First-principles data

formula	space group	system	theory	remark	result
zinc-blende BN	-	boron–nitrogen divacancy, charge -1, spin 1/2, about Cs symmetry, nucleus: N with 3 B at 1.47 to 1.49 Å, 2.74 Å from the atom with the most spin, mean of 2 alike	hybrid DFT (HSE06)	-	¹⁴N isotropic hyperfine coupling constant 12.7 MHz; ¹⁴N anisotropic hyperfine constant b (A∥ = a + 2b) 5.28 MHz; ¹⁴N NQCC -2.36 MHz; electric field gradient asymmetry parameter 0.04; ∫(ρ↑ − ρ↓) dV over the atom's Voronoi cell 0.094 electrons; site-projected net spin of s character (PAW sphere) 0.005 electrons
H at the Σ11 [1$\bar{1}$0] symmetric tilt grain boundary with (113) boundary plane in fcc Ir	-	solute in interstitial positions, 2.72 per nm² of boundary area	DFT (r2SCAN)	-	shortest H–Ir interatomic distance 1.76 Å; H solute Bader net charge -0.08 e; Δδ$_n$ (normal expansion, relative to clean GB) 0.05 Å
Ru monomer on a monolayer of Nb strained pseudomorphically to W(110)	-	-	DFT (PBEsol)	the same calculation in r2SCAN+rVV10 missed its lab check on metal adatoms; the added element's arrangement is assumed	E$_{ad}$, free-atom reference (negative for exothermic adsorption) -7.203 eV
unsupported 8-cation-layer (011) slab cleaved from ferroelectric o-HfO$_2$ (Pca21)	-	polar c axis, 3 O adsorbed as peroxide per 37 Å² cell on each surface	one-shot HSE06 on r²SCAN+rVV10 orbitals and geometries	not checked against measurements; includes the effect of the field from its faces' net charge	slab energy in excess of the bulk crystal and free O$_2$ at 0 K, divided by the total area of both surfaces 2.523 J/m^2; ΔE vs. bulk m-phase (P21/c) and free O$_2$ at 0 K 803.1 meV per cation
α-cristobalite SiO2(101) with 4.9 single silanols per nm²	-	N atom (in C8H12HfNO2; bonded to 2 C and Hf) of the adsorbed product of the step O-Hf(C5H5)(NMe2)2* + HCOOH → O-Hf(C5H5)(NMe2)(O2CH)* + HNMe2 (earlier: HfCp(NMe2)3 binds at O-H and loses NMe2 as HNMe2), coverage 0.61 per nm²	r²SCAN on r²SCAN+rVV10 geometries	the product may have lower forms	Bader effective charge of nitrogen in the ground state -1.28 e; Bader charge on N in the core-hole state, including the charge of the hole -1.19 e; screening electrons gained by the adsorbate with the core hole (Bader count, which overstates charge transfer) 0.10
3C-SiC	F-43m	vacancy of C next to a vacancy of C, 3C polytype, charge +1, spin 1/2, about Cs symmetry, nucleus: Si with 4 C at 1.88 to 1.90 Å, 3.06 Å from the atom with the most spin, mean of 2 alike	hybrid DFT (HSE06)	the isotropic part lacks core polarization	eigenvalue of A(²⁹Si) closest to zero -6.69 MHz; ²⁹Si A-tensor principal component of second-largest magnitude -6.85 MHz; silicon-29 hyperfine interaction along the principal axis of strongest coupling -10.4 MHz
free pair of neutral iodine and thallium atoms	-	zero of energy at infinitely separated atoms, lowest electronic state obtained	scalar-relativistic PBE0	not checked against measurements; lacks spin-orbit coupling, which matters here	interatomic potential at 1.2 Å 154.1 eV; interatomic potential at 1.3 Å 101.1 eV; interatomic potential at 1.4 Å 66.87 eV; interatomic potential at 1.5 Å 44.39 eV; interatomic potential at 1.6 Å 29.30 eV; interatomic potential at 1.8 Å 11.91 eV
[In(H$_2$O)$_6$]³⁺(aq) + Cl⁻(aq) ⇌ [InCl(H$_2$O)$_5$]²⁺(aq) + H$_2$O	-	-	r²SCAN-D4/SMD//B3LYP-D4 with 12 explicit outer waters	the same calculation in ωB97M-V/SMD missed its lab check; the method's mean absolute error on like measurements is 1.9 log units	log10 of the stability constant at 25 °C 1.1
the gas-phase dissociative ionization e⁻ + SnH2(OMe)2 → SnH(OMe)2⁺ + H + 2 e⁻	-	-	r²SCAN-D4//ωB97X-D3(BJ)	not checked against measurements	thermochemical reaction threshold ΔE(0 K) 10.32 eV
O vacancy holding one H in amorphous In-Zn oxide (In:Zn = 1:3)	-	averaged over 4 sites coordinated by 2 In and 2 Zn, E$_F$ at the CBM, referenced to ½O$_2$ and ½H$_2$	hybrid DFT (HSE06)	a learned potential made the glass; not checked against measurements; some of its traps are shallow in r2SCAN, and may ionise in a larger cell	formation energy at charge -1 5.08 eV
gas-phase reaction GeEt4 + NH3 → GeEt3(NH2) + C2H6	-	-	CCSD(T)//PBE0-D3(BJ)	not checked against measurements	heat of reaction at 298 K (ΔH, negative if exothermic) -22.7 kJ/mol
wurtzite AlN	P6$_3$mc, #186	interstitial H diffusion, path: the lowest for long-range travel along one line, charge -1	DFT (PBEsol)	not checked against measurements	migration barrier 1.67 eV; volume of migration, defined as +∂E$_m$/∂p 0.4 Å³; slope of migration energy vs. tensile biaxial strain in the (001) plane -191 meV/%; dE_m/dε (uniaxial stress ∥ [100], tensile ε > 0) -67 meV/%
InGaZnO$_4$ (amorphous, quench rate = 3 K/ps)	-	In atom (neighbours O at 2.09, 2.12, 2.15, 2.17 and 2.21 Å; nearest metal Ga at 3.00 Å; 2.11 Å from the defect) at an O vacancy (charge +1; the missing O was bonded to 1 In, 1 Ga and 2 Zn; nearest metals Ga at 1.6 Å, In at 2.1 Å, Zn at 2.5 Å, Zn at 2.5 Å and Zn at 3.7 Å)	LAK on r²SCAN geometries	a learned potential made the glass; this form is never the stable one in HSE06	spin-up minus spin-down s-electron count in the atomic PAW sphere 0.008 electrons; p component of the local spin magnetization in the PAW sphere 0.010 electrons; on-site d spin population (PAW sphere) 0.009 electrons
gallium zinc oxide (amorphous, 1 Ga per 1 Zn)	-	Ga atom (neighbours O at 1.78, 1.86, 1.90 and 1.91 Å; nearest metal Ga at 2.76 Å; 4.15 Å from the defect) at an O vacancy (charge +1; the missing O was bonded to 1 Ga and 3 Zn; nearest metals Zn at 1.9 Å, Zn at 1.9 Å, Ga at 2.0 Å, Zn at 2.1 Å and Zn at 3.7 Å)	LAK on r²SCAN geometries	a learned potential made the glass; this form is never the stable one in HSE06	spin-up minus spin-down s-electron count in the atomic PAW sphere 0.007 electrons; p component of the local spin magnetization in the PAW sphere 0.007 electrons; on-site d spin population (PAW sphere) 0.001 electrons
Re(0001) with a terrace Cl density of 5.7 per nm²	-	etch step *ReCl4 + *Cl → ReCl5(g) (the Re is an adatom, and takes Cl from the terrace), 1.05 nm² surface cell	r²SCAN+rVV10	the open-shell product is less sure	ZPE(separated products) − ZPE(reactants) -0.03 eV
tetragonal (P42/nmc) ZrO$_2$ with Ge on 6.25% of the cation sites, the dopants occupying adjacent cation planes in turn, normal to the b axis of the polar phase	-	Zr$_{30}$Ge$_2$O$_{64}$ supercell, cell shape and volume relaxed to zero stress	DFT (LDA)	the same calculation in r2SCAN+rVV10 missed its lab check	total energy relative to the ferroelectric orthorhombic phase (Pca21) -62.0 meV per formula unit